calcite-type lutetium orthoborate
functional: mBJ
calculated widest gap near the Fermi level: 7.360 eV
calculated gap between filled and empty levels: 7.360 eV

Al2CuMg (space group Cmcm, No. 63), (001) surface plane, slab thickness = 14.2 Å
functional: PBEsol
mean distance to the nearest neighbour: 2.526 Å
distance between the film's outermost nuclei: 13.38 Å
shortest distance between two atoms: 2.460 Å

Mo5W3 (space group Pmmm, No. 47)
functional: optB88-vdW
density of states within about 0.4 eV of the Fermi level: 0.600 states/eV per atom

CoMnNiPd (space group Pmm2, No. 25)
functional: PBE
volume: 12.8 Å³/atom

CrFe2 (space group P-3m1, No. 164), (10-10) surface plane, slab thickness = 6.9 Å
functional: MEAM (force field)
remark: doubtful
surface energy: 2.35 J/m2

Cd3Se2Te (space group P3m1, No. 156)
functional: TPSS
calculated band gap: 0.34 eV

Al2As3Ga3P2 (space group Imm2, No. 44)
functional: PET-OMat-S (machine-learned potential)
energy of formation: -0.43 eV/atom

SnSi2CGe2 (space group Imm2), (010) surface, 7.8 Å film
functional: PBE
remark: doubtful: the k-mesh, or the interpolation on it, may be too coarse
density of states within about 0.2 eV of the Fermi level: 0.317 states/eV per atom